Within r2SCAN+SOC, TaNbSi₃C₅ (P3m1, #156) (at 6 gigapascals) is found to have a theoretical band gap of 0.00 eV. AlIn₃P₂AsSb (P1, #1) (+1% [010] uniaxial strain) was studied in HSE06, where its volume equals 27.1 Å³/atom. Within GFN1-xTB (tight binding), ordered Sn₀.₃₇₅Ge₀.₂₅Si₀.₃₇₅ (P3m1, #156) (at 2 gigapascals) (remark: without LO-TO splitting) is found to have a highest zone-center phonon of 382 cm-1. Within HSE06, CuMg2AlS4 (I-4) is found to have a theoretical smallest direct gap of 3.470 eV. Within PBEsol, Cr4Al (C2/m) (remark: doubtful: it relaxed to a cell whose proportions differ from the given one's by over 8%) is found to have a density of states within about 0.4 eV of the Fermi level of 0.662 states/eV per atom. Within HSE06, ScCo2In (Fm-3m) is found to have a theoretical band gap of 0.00 eV. Zr₅NbN₆ (zirconium niobium nitride) (P6̄m2, #187) was studied in WC, where its density of states within about 0.4 eV of the Fermi level equals 0.305 states/eV per atom. Within SOGGA, TaNb₂C₂ (tantalum niobium carbide) (Immm, #71) is found to have a density of states within about 0.2 eV of the Fermi level of 0.353 states/eV per atom. Within PET-OMat-S (machine-learned potential), Pb₂OSe (I4̄2d, #122) (remark: doubtful: it relaxed to a cell whose proportions differ from the given one's by over 8%; without LO-TO splitting) is found to have a highest zone-center phonon of 280 cm-1. BiSBr (P1̄, #2) was studied in LDA, where its highest zone-centre vibration of the computed cell equals 282.9 cm⁻¹. MgLa₂SiO₆ (R3̄, #148) (at the lattice parameters of MgY₂SiO₆) was studied in PBEsol, where its theoretical band gap equals 3.95 eV. Within r2SCAN, RbTlSn₂Cl₆ (rubidium thallium tin chloride) (R3, #146) (remark: doubtful: it relaxed to a cell whose proportions differ from the given one's by over 8%) is found to have a volume of 33.0 Å³/atom. SnTeH₂ (R3̄m, #166) was studied in rVV10, where its formation energy equals 0.40 eV/atom. Cu₂ZnI₄ (copper zinc iodide) (I4̄2m, #121) (+2% [100] uniaxial strain) was studied in r2SCAN (remark: without LO-TO splitting), where its highest zone-center phonon equals 172 cm-1. Li₄Ba₂Ca₂SbAs₃ (Cm, #8) was studied in LDA (remark: doubtful: it includes the strain energy of another functional's geometry), where its energy of mixing from Li2BaCaAs2 and Li2BaCaSb2 in the P-3m1 structure equals 10.33 meV/atom. MgGa2SiN4 (I-42m) was studied in r2SCANh, where its theoretical smallest direct gap equals 4.271 eV. ordered CaSe₀.₅Te₀.₅ (P6̄m2, #187) was studied in vdW-DF3-opt2, where its volume equals 35.3 Å³/atom. BaCa3H4N4 (I4mm) was studied in PBE0 (remark: doubtful: it includes the strain energy of another functional's geometry), where its energy of mixing from BaHN and CaHN in the I4mm structure equals 52.76 meV/atom. intermetallic CoPdNi₄ (Cmmm, #65) (+2.25% isotropic strain within the (001) plane) was studied in r2SCAN, where its lattice constant a equals 3.664 Å, its lattice constant b equals 10.90 Å, its lattice constant c equals 3.471 Å, its density equals 9.586 g/cm³, its mean distance to the nearest neighbour equals 2.465 Å and its shortest distance from Co to its first shell of neighbours equals 2.523 Å. FrCs₃Br₄ (francium cesium bromide) (Cmmm, #65) (-1.5% isotropic strain within the (010) plane) was studied in r2SCAN (remark: without LO-TO splitting), where its highest zone-center phonon equals 88 cm-1. Within PBE0, pyrite-type RuS2 (Pa-3) (at 3 GPa) is found to have a theoretical band gap of 2.53 eV. Measurements on RuS2 (pyrite, Pa-3) at ambient pressure find a band gap of 1.3 eV (indirect, approximate, optical absorption). Within LDA, CsRbTe (F-43m) (remark: without LO-TO splitting) is found to have a highest zone-center phonon of 91 cm-1. Within SevenNet-0+D3(BJ) (machine-learned potential), Bi3SbO4F4 (Cm) (remark: without LO-TO splitting) is found to have a highest zone-center phonon of 585 cm-1. RbNaH2 (Amm2) was studied in SevenNet-l3i5 (machine-learned potential), where its formation energy equals -0.10 eV/atom. epsilon-Fe (-0.75% isotropic strain within the (112̄0) plane) was studied in PET-OMat-S (machine-learned potential), where its energy relative to the unstrained cell equals 1.513 meV/atom and its mean in-plane stress, positive in tension equals -3.432 GPa. Within PBEsol, Cu₃InFe₂S₆ (copper indium iron sulfide) (C2, #5) (remark: not the ground state; doubtful) is found to have an energy of mixing from CuInS2 and CuFeS2 in the P-4m2 structure of 19.25 meV/atom. Within HSE06, LaNiAl₄Ge₂ (lanthanum nickel aluminum germanide) (R3̄m, #166) (-1% isotropic strain within the (0001) plane) is found to have a volume of 19.2 Å³/atom. Al2Sn2Se3S (Fmm2) (-4.5% uniaxial strain along [010], other dimensions held) was studied in HISS, where its theoretical band gap equals 0.00 eV. Within SOGGA11, Zn5Si (P-62m) is found to have a density of states within about 0.2 eV of the Fermi level of 0.317 states/eV per atom. TiNb₅C₃ (titanium niobium carbide) (R3, #146) was studied in HSE06, where its theoretical band gap equals 0.00 eV. Within rVV10, TiAs₂O₆Cl₂ (P3̄, #147) is found to have a volume of 19.9 Å³/atom. NbWSSe₃ (P3m1, #156) (at 2 gigapascals) was studied in optB88-vdW, where its volume equals 20.3 Å³/atom.